Calculated properties

| Crystal | Space group | Case | Functional | Remark | Magnetic moment [μB/atom] |
|---|---|---|---|---|---|
| Fe3Ga | - | (111) film, about 8 Å thick | DFT-LDA | - | 1.8 |
| Ni2MnFe | P4/mmm | - | DFT (PBE) | doubtful | 1.9 |